Cd4Ni3Co2Se9 in C2 by DFT-r2SCAN -> net spin moment 0.0 μB/atom
Th3Pt3Sb4 in P3m1, No. 156 by r2SCAN+rVV10 -> volume 28 Å3/atom
Mg2SiS4 in Pc, No. 7 by DFT-r2SCAN -> volume 22 Å3/atom
Rb2TlIn2 in I4/mmm, No. 139 by r2SCAN+rVV10 -> volume 37 Å3/atom
antiperovskite Ti3InC by DFT-PBEsol -> calculated VBM–CBM gap 0.0 eV
In3O4F in C2/m, No. 12 by DFT-HSE06 -> calculated minimum direct band gap 2.93 eV
BaZnSn2Se6 in P1, No. 1 by DFT-HSE06 -> calculated VBM–CBM gap 2.1 eV
ZnFe2Se4 in I-4, No. 82 by DFT-HSE06 -> calculated VBM–CBM gap 1.7 eV
FeNb2S6 in P6_3/mcm, No. 193 by r2SCAN+rVV10 -> crystal density 4.32 g/cc, decomposition energy (negative if stable) 65 meV per atom, E_coh 5.05 eV/atom
Sr4Ag2C6Se5 in P-1, No. 2 by r2SCAN+rVV10 -> G-modulus 31 GPa, Young's modulus (Y) 81 GPa
LaIn(BO3)2 in R-3c, No. 167 by DFT-r2SCAN -> volume 12 Å3/atom
LiScTiO4 in P4_322, No. 95 by DFT-r2SCAN -> volume 11 Å3/atom